DFT results

O-site As in α-alumina (R-3c) (charge 0, spin 1/2, about C2 symmetry, nucleus: Al with 5 O at 1.78 to 2.18 Å, 2.28 Å from the atom with the most spin, mean of 2 alike) was studied in DD-PBE0 on HSE06 geometries (remark: the isotropic part lacks core polarization), where its ²⁷Al isotropic hyperfine coupling constant equals 70.4 MHz and its ²⁷Al dipolar hyperfine coupling b (A_∥ = a_iso + 2b) equals 6.83 MHz. N-site C in 2H-aluminum nitride (charge 0, spin 1/2, about Cs symmetry, nucleus: Al with 3 N at 1.87 to 1.89 Å and 1 C at 2.03 Å, 2.03 Å from the atom with the most spin) was studied in PBEsol on HSE06 geometries (remark: the isotropic part lacks core polarization), where its ²⁷Al isotropic hyperfine coupling constant equals 41.0 MHz and its ²⁷Al dipolar hyperfine coupling b (A_∥ = a_iso + 2b) equals 14.7 MHz. Al on Ga's site next to N on O's site in InGaZnO4 (P2/m) (Ga and Zn ordered in rows, charge +2, spin 1/2, on the O site with 2 Ga and 2 Zn at a mean 1.99 Å, about Cs symmetry, nucleus: Al with 4 O at 1.76 to 2.04 Å and 1 N at 1.85 Å, part of the defect, 1.85 Å from the atom with the most spin) was studied in HSE06 hybrid DFT (remark: the isotropic part lacks core polarization), where its ²⁷Al isotropic hyperfine coupling constant equals -15.0 MHz and its ²⁷Al dipolar hyperfine coupling b (A_∥ = a_iso + 2b) equals 0.90 MHz. Within HSE06 hybrid DFT, Ti-site Al in tetragonal strontium titanate (I4/mcm) (charge +1, spin 1, about C1 symmetry, nucleus: Al with 6 O at 1.87 to 1.94 Å, part of the defect, 1.94 Å from the atom with the most spin) (remark: some of the distortion may be the host's own; the isotropic part lacks core polarization) is found to have a ²⁷Al isotropic hyperfine coupling constant of -18.2 MHz and a ²⁷Al dipolar hyperfine coupling b (A_∥ = a_iso + 2b) of -0.32 MHz. Si-site Al neighboring a missing C atom in 4H-silicon carbide (P6_3mc) (4H polytype, charge -2, spin 1/2, on the hexagonal site of Si and the quasi-cubic site of C, about Cs symmetry, nucleus: Al with 3 C at 2.05 to 2.11 Å and 1 Si at 2.64 Å, part of the defect, 2.74 Å from the atom with the most spin) was studied in DD-PBE0 on HSE06 geometries (remark: the isotropic part lacks core polarization), where its ²⁷Al isotropic hyperfine coupling constant equals -16.8 MHz and its ²⁷Al dipolar hyperfine coupling b (A_∥ = a_iso + 2b) equals 4.45 MHz. Within PBEsol on HSE06 geometries, Si-site Al neighboring O in an interstitial position in β-silicon nitride (P6_3/m) (charge 0, spin 1/2, about C1 symmetry, nucleus: Al with 4 N at 1.80 to 1.99 Å and 1 O at 1.99 Å, part of the defect, 1.99 Å from the atom with the most spin) (remark: the isotropic part lacks core polarization) is found to have a ²⁷Al isotropic hyperfine coupling constant of -12.6 MHz and a ²⁷Al dipolar hyperfine coupling b (A_∥ = a_iso + 2b) of 0.61 MHz. Within r2SCAN on HSE06 geometries, Ge-site Al in rutile germanium dioxide (charge 0, spin 1/2, about Cs symmetry, nucleus: Al with 6 O at 1.83 to 1.97 Å, part of the defect, 1.97 Å from the atom with the most spin) (remark: the isotropic part lacks core polarization) is found to have a ²⁷Al isotropic hyperfine coupling constant of -12.0 MHz and a ²⁷Al dipolar hyperfine coupling b (A_∥ = a_iso + 2b) of 0.41 MHz. Substitutional Al neighboring substitutional Au in c-silicon (charge +1, spin 1/2, about Cs symmetry, nucleus: Al with 3 Si at 2.42 to 2.44 Å and 1 Au at 2.56 Å, part of the defect, 3.98 Å from the atom with the most spin) was studied in PBEsol on HSE06 geometries (remark: the isotropic part lacks core polarization), where its ²⁷Al isotropic hyperfine coupling constant equals -4.93 MHz and its ²⁷Al dipolar hyperfine coupling b (A_∥ = a_iso + 2b) equals 1.88 MHz.